Simulation summary

MgHg₂ZnSe₄ (space group Pmm2, No. 25) by GGA-PBEsol -> cell length a 4.205 angstrom, unit cell dimension b 4.216 angstrom, c-axis length 11.97 angstrom, ρ 6.310 g/cm³, nearest-neighbor distance averaged over all atoms 2.561 angstrom
Tl₂HI (space group P4/mmm, No. 123), under 1 GPa pressure by MACE-MPA-0 (machine-learned potential) -> atomic volume 29.0 A^3/atom
Ga2AlP3 (space group Imm2), +6.75% shear strain between [001] and [100] by GFN1-xTB (tight binding) -> strain-induced change in total energy 15.71 meV atom⁻¹, shear stress component 3.386 GPa
HfNbO₄ (space group I4₁/a, No. 88) by r²SCAN (remark: doubtful) -> DOS within ~0.4 eV of EF 0.603 states/eV per atom